{"formula": "monoclinic TlCuOsCl6", "sg": "No. 5", "xc": "r²SCAN+rVV10 shifted to the HSE06 gap", "refractive index at 589 nm (along a)": 0.78, "refractive index at 589 nm (along b)": 1.50, "refractive index at 589 nm (along c)": 2.00}
{"formula": "rhombohedral MnIn3O6", "sg": "No. 148", "xc": "r²SCAN+U shifted to the HSE06 gap", "refractive index at 589 nm (across c)": 1.67, "refractive index at 589 nm (along c)": 2.09}
{"formula": "rhombohedral Na4Sc3NpS8", "sg": "No. 166", "xc": "r²SCAN shifted to the HSE06 gap", "refractive index at 589 nm (across c)": 2.92, "refractive index at 589 nm (along c)": 2.31}
{"formula": "monoclinic La2CuS4", "sg": "No. 14", "xc": "r²SCAN shifted to the HSE06 gap", "refractive index at 589 nm (perpendicular to the bc plane)": 2.86, "refractive index at 589 nm (along c)": 2.91, "refractive index at 589 nm (along b)": 2.92}
{"formula": "tetragonal germanium(II) selenide", "sg": "No. 87", "experiment": "GeSe (Pnma): refractive index 4.25 (at 589 nm)", "xc": "r²SCAN+rVV10 shifted to the HSE06 gap", "refractive index at 589 nm (across c)": 4.26, "refractive index at 589 nm (along c)": 6.53}
{"formula": "monoclinic AlNS2Cl6", "sg": "No. 11", "xc": "r²SCAN+rVV10 shifted to the HSE06 gap", "refractive index at 589 nm (at 36° from a)": 1.85, "refractive index at 589 nm (along b)": 2.07, "refractive index at 589 nm (at 28° from c)": 2.26}
{"formula": "orthorhombic C6HF3N4", "sg": "No. 19", "xc": "r²SCAN+rVV10 shifted to the HSE06 gap", "refractive index at 589 nm (along a)": 1.76, "refractive index at 589 nm (along b)": 1.68, "refractive index at 589 nm (along c)": 1.79}
{"formula": "monoclinic C8H12Cu2O8P2", "sg": "No. 14", "xc": "r²SCAN+rVV10 shifted to the HSE06 gap", "refractive index at 589 nm (at 31° from c)": 1.68, "refractive index at 589 nm (along b)": 1.82, "refractive index at 589 nm (at 28° from a)": 1.86}
{"formula": "trigonal SrCuAtO6", "sg": "No. 149", "xc": "r²SCAN shifted to the HSE06 gap", "refractive index at 589 nm (across c)": 2.37, "refractive index at 589 nm (along c)": 2.09}
{"formula": "monoclinic Cu2FeF6", "sg": "No. 14", "xc": "r²SCAN+U shifted to the HSE06 gap", "refractive index at 589 nm (at 53° from c)": 0.00, "refractive index at 589 nm (along b)": 0.00, "refractive index at 589 nm (at 20° from a)": 1.13}
{"formula": "C18H10ClN3O3", "sg": "P-1", "xc": "r²SCAN+rVV10 shifted to the HSE06 gap", "refractive index at 589 nm (at 44° from b)": 1.62, "refractive index at 589 nm (at 21° from c)": 1.83, "refractive index at 589 nm (at 43° from a)": 2.01}
{"formula": "rhombohedral BaCd(CO3)2", "sg": "No. 148", "xc": "r²SCAN shifted to the HSE06 gap", "refractive index at 589 nm (across c)": 1.74, "refractive index at 589 nm (along c)": 1.57}
{"formula": "orthorhombic rubidium germanium tribromide", "sg": "No. 33", "xc": "r²SCAN+rVV10 shifted to the HSE06 gap", "refractive index at 589 nm (along a)": 2.21, "refractive index at 589 nm (along b)": 2.19, "refractive index at 589 nm (along c)": 2.27}
{"formula": "monoclinic C19H16BrP", "sg": "No. 4", "xc": "r²SCAN+rVV10 shifted to the HSE06 gap", "refractive index at 589 nm (at 42° from a)": 1.86, "refractive index at 589 nm (at 31° from c)": 2.06, "refractive index at 589 nm (along b)": 2.08}
{"formula": "orthorhombic TlBr2Cl", "sg": "No. 52", "xc": "r²SCAN+rVV10 shifted to the HSE06 gap", "refractive index at 589 nm (along a)": 2.47, "refractive index at 589 nm (along b)": 2.43, "refractive index at 589 nm (along c)": 2.39}
{"formula": "rhombohedral Ga3O3(AsO4)", "sg": "No. 160", "xc": "r²SCAN shifted to the HSE06 gap", "refractive index at 589 nm (across c)": 1.83, "refractive index at 589 nm (along c)": 1.81}
{"formula": "tetragonal K2Cm2Ti3O10", "sg": "No. 139", "xc": "r²SCAN shifted to the HSE06 gap", "refractive index at 589 nm (across c)": 2.18, "refractive index at 589 nm (along c)": 2.22}
{"formula": "monoclinic POCl2F", "sg": "No. 14", "xc": "r²SCAN+rVV10 shifted to the HSE06 gap", "refractive index at 589 nm (at 42° from a)": 1.61, "refractive index at 589 nm (along b)": 1.62, "refractive index at 589 nm (at 17° from c)": 1.64}
{"formula": "PrGaO3", "sg": "Pnma", "xc": "r²SCAN shifted to the HSE06 gap", "refractive index at 589 nm (along a)": 2.08, "refractive index at 589 nm (along b)": 2.06, "refractive index at 589 nm (along c)": 2.10}
{"formula": "orthorhombic K2Cu(CO3)2", "sg": "No. 43", "xc": "r²SCAN shifted to the HSE06 gap", "refractive index at 589 nm (along a)": 1.54, "refractive index at 589 nm (along b)": 1.73, "refractive index at 589 nm (along c)": 1.60}
{"formula": "InTaO3", "sg": "C2/m", "xc": "r²SCAN shifted to the HSE06 gap", "refractive index at 589 nm (at 27° from c)": 2.36, "refractive index at 589 nm (along b)": 2.46, "refractive index at 589 nm (at 37° from a)": 2.69}
{"formula": "triclinic C15H15ClN2O3", "sg": "No. 2", "xc": "r²SCAN+rVV10 shifted to the HSE06 gap", "refractive index at 589 nm (at 21° from b)": 1.63, "refractive index at 589 nm (at 39° from c)": 1.75, "refractive index at 589 nm (at 46° from a)": 1.94}
{"formula": "hexagonal YbFeOSe", "sg": "No. 186", "xc": "r²SCAN shifted to the HSE06 gap", "refractive index at 589 nm (across c)": 2.65, "refractive index at 589 nm (along c)": 3.08}
{"formula": "monoclinic K2NpPuTe4", "sg": "No. 10", "xc": "r²SCAN+rVV10 shifted to the HSE06 gap", "refractive index at 589 nm (at 4° from a)": 1.94, "refractive index at 589 nm (nearly perpendicular to the ab plane)": 2.49, "refractive index at 589 nm (along b)": 3.09}
{"formula": "Pb2CoTeO6", "sg": "R-3", "xc": "r²SCAN+U shifted to the HSE06 gap", "refractive index at 589 nm (across c)": 2.36, "refractive index at 589 nm (along c)": 2.35}
{"formula": "monoclinic C2H8AuBrN4S2", "sg": "No. 15", "xc": "r²SCAN+rVV10 shifted to the HSE06 gap", "refractive index at 589 nm (at 31° from a)": 1.81, "refractive index at 589 nm (along b)": 2.08, "refractive index at 589 nm (at 39° from c)": 2.13}
{"formula": "monoclinic C12H9N2O5PV", "sg": "No. 11", "xc": "r²SCAN+rVV10 shifted to the HSE06 gap", "refractive index at 589 nm (along b)": 1.61, "refractive index at 589 nm (at 40° from c)": 2.01, "refractive index at 589 nm (at 27° from a)": 2.12}
{"formula": "monoclinic FrCuCl3", "sg": "No. 15", "xc": "r²SCAN+rVV10 shifted to the HSE06 gap", "refractive index at 589 nm (at 35° from a)": 1.81, "refractive index at 589 nm (along b)": 1.90, "refractive index at 589 nm (at 39° from c)": 1.97}
{"formula": "MoSbO5", "sg": "P21/c", "xc": "r²SCAN+U shifted to the HSE06 gap", "refractive index at 589 nm (at 3° from c)": 2.33, "refractive index at 589 nm (at 3° from b)": 2.45, "refractive index at 589 nm (nearly perpendicular to the bc plane)": 2.53}
{"formula": "monoclinic C14H14ClN3O2", "sg": "No. 4", "xc": "r²SCAN+rVV10 shifted to the HSE06 gap", "refractive index at 589 nm (along b)": 1.67, "refractive index at 589 nm (at 37° from a)": 1.79, "refractive index at 589 nm (at 32° from c)": 2.11}
{"formula": "monoclinic Na2LaPuSe4", "sg": "No. 10", "xc": "r²SCAN+rVV10 shifted to the HSE06 gap", "refractive index at 589 nm (nearly perpendicular to the bc plane)": 2.26, "refractive index at 589 nm (along b)": 2.47, "refractive index at 589 nm (at 4° from c)": 2.48}
{"formula": "tetragonal Ba2Ca2BiSbSe", "sg": "No. 107", "xc": "r²SCAN+rVV10 shifted to the HSE06 gap", "refractive index at 589 nm (across c)": 3.88, "refractive index at 589 nm (along c)": 3.81}